{"compound": "an isolated pair of neutral B and Pd atoms", "system": "lowest electronic state found", "method": "scalar-relativistic r2SCAN", "ΔE from the lowest to the next-lowest electronic configuration found at R = 0.125 Å [eV]": 0.61, "ΔE from the lowest to the next-lowest electronic configuration found at R = 0.15 Å [eV]": 0.55, "ΔE from the lowest to the next-lowest electronic configuration found at R = 0.2 Å [eV]": 0.12, "ΔE from the lowest to the next-lowest electronic configuration found at R = 0.25 Å [eV]": 0.56, "ΔE from the lowest to the next-lowest electronic configuration found at R = 0.3 Å [eV]": 0.75, "ΔE from the lowest to the next-lowest electronic configuration found at R = 0.6 Å [eV]": 0.90}
{"compound": "neutral Ti atom interacting with a neutral Pt atom in vacuum", "system": "lowest electronic state identified", "method": "scalar-relativistic r2SCAN", "ΔE from the lowest to the next-lowest electronic configuration found at R = 2 Å [eV]": 0.47}
{"compound": "an isolated pair of neutral Tc and Pb atoms", "system": "lowest electronic state found", "method": "scalar-relativistic r2SCAN", "ΔE from the lowest to the next-lowest electronic configuration found at R = 0.4 Å [eV]": 0.29, "ΔE from the lowest to the next-lowest electronic configuration found at R = 0.45 Å [eV]": 0.03, "ΔE from the lowest to the next-lowest electronic configuration found at R = 1.2 Å [eV]": 0.97, "ΔE from the lowest to the next-lowest electronic configuration found at R = 1.5 Å [eV]": 0.16, "ΔE from the lowest to the next-lowest electronic configuration found at R = 1.6 Å [eV]": 0.22, "ΔE from the lowest to the next-lowest electronic configuration found at R = 1.8 Å [eV]": 0.01}
{"compound": "an isolated pair of neutral Ca and La atoms", "system": "lowest electronic state found", "method": "scalar-relativistic r2SCAN", "ΔE from the lowest to the next-lowest electronic configuration found at R = 1.4 Å [eV]": 0.41, "ΔE from the lowest to the next-lowest electronic configuration found at R = 1.5 Å [eV]": 0.10, "ΔE from the lowest to the next-lowest electronic configuration found at R = 1.6 Å [eV]": 0.37, "ΔE from the lowest to the next-lowest electronic configuration found at R = 1.8 Å [eV]": 0.55, "ΔE from the lowest to the next-lowest electronic configuration found at R = 2 Å [eV]": 0.35, "ΔE from the lowest to the next-lowest electronic configuration found at R = 2.2 Å [eV]": 0.16}
{"compound": "neutral He atom interacting with a neutral B atom in vacuum", "system": "lowest electronic state identified", "method": "scalar-relativistic r2SCAN", "ΔE from the lowest to the next-lowest electronic configuration found at R = 0.8 Å [eV]": 0.43, "ΔE from the lowest to the next-lowest electronic configuration found at R = 0.9 Å [eV]": 0.17, "ΔE from the lowest to the next-lowest electronic configuration found at R = 1 Å [eV]": 0.14, "ΔE from the lowest to the next-lowest electronic configuration found at R = 1.1 Å [eV]": 0.48, "ΔE from the lowest to the next-lowest electronic configuration found at R = 1.2 Å [eV]": 0.84, "ΔE from the lowest to the next-lowest electronic configuration found at R = 2 Å [eV]": 0.65}
{"compound": "neutral O atom interacting with a neutral Hf atom in vacuum", "system": "lowest electronic state identified", "method": "scalar-relativistic r2SCAN", "ΔE from the lowest to the next-lowest electronic configuration found at R = 0.4 Å [eV]": 0.11, "ΔE from the lowest to the next-lowest electronic configuration found at R = 0.5 Å [eV]": 0.31, "ΔE from the lowest to the next-lowest electronic configuration found at R = 0.6 Å [eV]": 0.64, "ΔE from the lowest to the next-lowest electronic configuration found at R = 0.7 Å [eV]": 0.80, "ΔE from the lowest to the next-lowest electronic configuration found at R = 0.8 Å [eV]": 0.38, "ΔE from the lowest to the next-lowest electronic configuration found at R = 0.9 Å [eV]": 0.60}
{"compound": "an isolated pair of neutral Mo and Sn atoms", "system": "lowest electronic state found", "method": "scalar-relativistic r2SCAN", "ΔE from the lowest to the next-lowest electronic configuration found at R = 0.35 Å [eV]": 0.48, "ΔE from the lowest to the next-lowest electronic configuration found at R = 0.45 Å [eV]": 0.15, "ΔE from the lowest to the next-lowest electronic configuration found at R = 0.5 Å [eV]": 0.21, "ΔE from the lowest to the next-lowest electronic configuration found at R = 1.3 Å [eV]": 0.13, "ΔE from the lowest to the next-lowest electronic configuration found at R = 1.4 Å [eV]": 0.48, "ΔE from the lowest to the next-lowest electronic configuration found at R = 1.5 Å [eV]": 0.09}
{"compound": "neutral Os atom interacting with a neutral Bi atom in vacuum", "system": "lowest electronic state identified", "method": "scalar-relativistic r2SCAN", "ΔE from the lowest to the next-lowest electronic configuration found at R = 0.45 Å [eV]": 0.82, "ΔE from the lowest to the next-lowest electronic configuration found at R = 0.5 Å [eV]": 0.04, "ΔE from the lowest to the next-lowest electronic configuration found at R = 0.6 Å [eV]": 0.79, "ΔE from the lowest to the next-lowest electronic configuration found at R = 1 Å [eV]": 0.62, "ΔE from the lowest to the next-lowest electronic configuration found at R = 1.1 Å [eV]": 0.47, "ΔE from the lowest to the next-lowest electronic configuration found at R = 1.2 Å [eV]": 0.81}
{"compound": "neutral Al atom interacting with a neutral Cs atom in vacuum", "system": "lowest electronic state identified", "method": "scalar-relativistic r2SCAN", "ΔE from the lowest to the next-lowest electronic configuration found at R = 0.6 Å [eV]": 0.30, "ΔE from the lowest to the next-lowest electronic configuration found at R = 0.7 Å [eV]": 0.03, "ΔE from the lowest to the next-lowest electronic configuration found at R = 0.8 Å [eV]": 0.03, "ΔE from the lowest to the next-lowest electronic configuration found at R = 0.9 Å [eV]": 0.16, "ΔE from the lowest to the next-lowest electronic configuration found at R = 1 Å [eV]": 0.03, "ΔE from the lowest to the next-lowest electronic configuration found at R = 1.1 Å [eV]": 0.27}
{"compound": "neutral Na atom interacting with a neutral Rb atom in vacuum", "system": "lowest electronic state identified", "method": "scalar-relativistic r2SCAN", "ΔE from the lowest to the next-lowest electronic configuration found at R = 3 Å [eV]": 0.83}